Computed values

With r2SCAN ΔSCF, we obtain for the point defect P<sub>In</sub> in bixbyite indium oxide (Ia-3) (charge +2, on the In site with 6 O at 2.13 to 2.23 Å, atom: O with 1 P at 1.59 Å and 3 In at 2.37 to 2.44 Å, 1.6 Å from the defect) (remark: such values missed their lab check) a binding-energy shift of the O 1s photoemission peak from its position in the defect-free material of 2.30 eV, an O 1s BE shift due to initial-state effects, relative to the perfect lattice of 1.64 eV and a ΔE<sub>B</sub>(O 1s) due to final-state effects (vs. the pristine host) of 0.66 eV. Calculations on an O atom (bonded to 3 Al at 1.79 to 2.02 Å; 2.0 Å from the defect's centre; 4.1 Å into the amorphous Al2O3 from the interface at the Ga face (0001) of Al0.25Ga0.75N) at an O vacancy (charge 0; 4.8 Å into the amorphous Al2O3 from the interface at the Ga face (0001) of Al0.25Ga0.75N) in a stack of Al2O3 on Al0.25Ga0.75N(0001) with r2SCAN ΔSCF on HSE06 geometries (remark: atoms' shifts narrowly missed their lab check; one small model of the interface; the glass has partly ordered; atoms move off their sites) yield an O 1s core-level shift with respect to the mean binding energy in the interior of a-Al<sub>2</sub>O<sub>3</sub> without the defect of -0.69 eV. Calculations on an O atom (bonded to 2 Si at 1.62 to 1.64 Å with an angle of 140°; 3.3 Å from the defect's centre; 0.6 Å into the amorphous SiO2 from the Si/SiO2 interface at the channel's lower face) at a Si dangling bond (backed by three Si, a centre of the Pb family) (charge +1; 1.2 Å into the Si from the Si/SiO2 interface at the channel's lower face) in a stack of HfO<sub>2</sub>/SiO<sub>2</sub> gate stack on Si(110) with HSE06 ΔSCF (remark: atoms' shifts narrowly missed their lab check; one small model of the interface) yield a ΔBE (O 1s, same atom, with defect minus without) of 0.45 eV. With r2SCAN ΔSCF on r2SCAN+rVV10 geometries, we obtain for an O atom (bonded to C, and to Al of the surface; one of 2 alike) of intact adsorbed CO2 on bare α-Al2O3(0001) (coverage 0.73 per nm²) (remark: not checked against measurements) an E<sub>B</sub>(O 1s) − E<sub>B</sub>(O 1s, O bonded to C in CO<sub>2</sub> gas) of -3.22 eV, an initial-state contribution to the O 1s core-level shift relative to O bonded to C in gas-phase CO<sub>2</sub> of -1.21 eV and an electronic relaxation part of the oxygen 1s XPS shift, referenced to O attached to C in CO<sub>2</sub> vapour of -2.01 eV. Calculations on an O atom (neighbours Ga at 1.94 Å (which has 5 O), Zn at 1.98 Å (4 O), In at 2.29 Å (5 O), In at 2.33 Å (5 O); 2.51 Å from the defect) at an O vacancy holding one H (charge +1; as H on metal; the missing O was bonded to 1 In, 1 Ga and 1 Zn; nearest metals Ga at 1.7 Å, Zn at 2.1 Å, In at 2.1 Å, In at 3.6 Å and In at 3.8 Å) in a-InGaZnO (In:Ga:Zn = 2:1:1) with LAK ΔSCF on r2SCAN geometries (remark: not checked against measurements; a learned potential made the glass; without the cell's charged background, about 0.2 eV higher per unit of positive charge) yield an oxygen 1s core-level binding energy minus its mean value in the film without defects of -0.08 eV. Calculations on an O atom (neighbours Ga at 1.91 Å (which has 4 O), In at 1.99 Å (4 O), In at 2.04 Å (5 O); 2.8 Å from the defect) at an O vacancy holding one H (charge +1; as H on metal; the missing O was bonded to 2 In and 1 Ga; nearest metals Ga at 1.8 Å, In at 2.3 Å, In at 2.7 Å, Zn at 3.2 Å and In at 3.5 Å) in a-InGaZnO<sub>4</sub> at a low density of 4.75 g/cm³ with r2SCAN ΔSCF (remark: not checked against measurements; a learned potential made the glass; without the cell's charged background, about 0.2 eV higher per unit of positive charge) yield an oxygen 1s core-level binding energy minus its mean value in the film without defects of 0.34 eV. With LAK ΔSCF on r2SCAN geometries, we obtain for an O atom (neighbours Zn at 1.98 Å (which has 4 O), Zn at 2.08 Å (4 O), In at 2.14 Å (6 O), In at 2.16 Å (6 O)) in a-InGaZnO (In:Ga:Zn = 3:1:2) (pristine, quenched model 6) (remark: not checked against measurements; a learned potential made the glass) an oxygen 1s core-level binding energy minus its mean value in the film without defects of -0.09 eV. With HSE06 ΔSCF on r2SCAN+rVV10 geometries, we obtain for an O atom (in C5HF6O2, which has no bond to the surface; bonded to C; accepting an H bond from N; one of 2 alike) of reacted hexafluoroacetylacetone (enol) (split into C5HF6O2 (with no bond to the surface) and H (on N)) on AlN(0001), with NH2 on three in four of the top Al atoms and NH3 on the rest (coverage 1.00 per nm²) (remark: not checked against measurements; the slab has an unscreened polarization field; other products may be lower) a core-level O 1s binding-energy shift (relative to O bonded to C in gaseous Hhfac) of -4.04 eV.